Computed values

With DD-r2SCANH, we obtain for ordered AlAs₀.₈Sb₀.₂ (Imm2) a theoretical widest gap near the Fermi level of 1.731 eV and a theoretical gap between filled and empty levels of 1.731 eV.
With r2SCAN+D3(BJ), we obtain for ZrIBr₂ (Ama2) a lattice constant a of 6.301 Å, a lattice constant b of 6.856 Å and a lattice constant c of 12.50 Å.
Calculations on the (112̄0) face of titanium palladium nitride Ti₂PdN (R3̄m) (d_slab = 8.8 Å) with HSE06 (remark: doubtful: it includes the strain energy of another functional's geometry) yield a surface energy of 2.1 J/m2.
Calculations on the (112̄0) YSr₂SbO₆ surface (R3̄) (d_slab = 5.9 Å) with vdW-DF2 yield an electron affinity of 3.0 eV.
Calculations on BaPdAg₂In₄ intermetallic (R3̄m) with optPBE-vdW (remark: doubtful: it includes the strain energy of another functional's geometry) yield a formation energy of -0.3 eV/atom.
With r2SCAN+rVV10, we obtain for FeGeOSe (Pca2₁) (remark: not the ground state) a lattice constant a of 5.714 Å, a lattice constant b of 8.915 Å, a lattice constant c of 5.735 Å, a density of 5.080 g/cm³, a mean distance to the nearest neighbour of 2.095 Å and a mean spacing of the layers of 8.915 Å.
Calculations on the (100) face of LaBi₃ intermetallic (I4/mmm) (d_slab = 4.7 Å) with r2SCAN+SOC yield a work function of 3.5 eV.
With HSEsol, we obtain for a (010) film of FrLi2As (about 14 Å thick (on the ordered crystal's own axes), with In for the outermost Li) a theoretical band gap of 1.0 eV.
With r²SCAN, we obtain for the (110) face of Ni₂CuAl intermetallic (Pmmm) (d_slab = 6.2 Å) a surface energy of 1.8 J/m2.
With r²SCAN, we obtain for an Ag_{Rh} center in Rh₂Pt₉Au intermetallic (P4/mmm) (substituted fraction x = 1/4) a density of states within about 0.4 eV of the Fermi level of 1.349 states/eV per atom.
With PBEsol, we obtain for the (010) surface of In3Ga2AsSb4 (Cm) (4.4 Å film) a theoretical band gap of 1.1 eV.
With MS0, we obtain for K substituting for Rb (5-fold site) in Rb2SiS3 (C2/m) (1 in 12) a theoretical widest gap near the Fermi level of 3.485 eV and a theoretical gap between filled and empty levels of 3.485 eV.
Calculations on the (001) surface of Sc3Se2S2 (C2/m) (19.1 Å film) with r²SCAN yield a theoretical band gap of 0.0 eV.
With SevenNet-l3i5 (machine-learned potential), we obtain for Sr4Cu4SOSe2F4 (I4mm) a highest zone-centre vibration of the computed cell of 357.1 cm⁻¹.
Calculations on PtTaNbTe6 (Cm) with rVV10 yield a formation energy of -0.3 eV/atom.
With PBEsol, we obtain for a Cl_{Se} center in Y₈SiSe₃S₄ (R3̄m) (substituted fraction x = 1/6) a density of states within about 0.4 eV of the Fermi level of 0.378 states/eV per atom.
With r²SCAN, we obtain for an In_{Pd}⁰ center (site 3 of 3) in calcium palladium indium antimonide Ca₂Pd₄InSb₃ (P4̄m2) (30-atom supercell) a mean outward shift of the defect site's first shell of neighbours of 0.151 Å and a largest shift of a host atom of 0.326 Å.
With rev-vdW-DF2, we obtain for the (001) surface of AuAlS2 (C2/c) (5.8 Å film) an ionization potential of 6.2 eV.
Calculations on Cd7HgSe8 (P3m1) with HSE06 yield a theoretical widest gap near the Fermi level of 1.099 eV and a theoretical gap between filled and empty levels of 1.099 eV.
With OFR2, we obtain for Nb3VRh4In2 (Amm2) (remark: doubtful: it includes the strain energy of another functional's geometry) an energy of mixing from V2Rh2In and Nb2Rh2In in the I4/mmm structure of 21.20 meV/atom.
Calculations on the (010) face of Mn₅FeCo₆ intermetallic (Cmmm) (d_slab = 6.0 Å) with r²SCAN yield a density of states within about 0.2 eV of the Fermi level of 0.521 states/eV per atom, a spin polarisation near the Fermi level of -25.57 % and a largest spin moment on one atom of 3.695 μB.
With LDA, we obtain for the (101̄0) face of SrPtIn intermetallic (P6̄2m) (d_slab = 13.1 Å) a work function of 2.1 eV.
Calculations on Sb substituting for Co in L10 CoPt (P4/mmm) (1 in 16) with PBEsol (remark: doubtful) yield a net spin moment of the cell of 32.87 μB.
Calculations on the (010) surface of La2InGe (Amm2) (13.9 Å film) with r2SCAN+SOC (remark: doubtful: it includes the strain energy of another functional's geometry) yield a surface energy of 1.1 J/m2.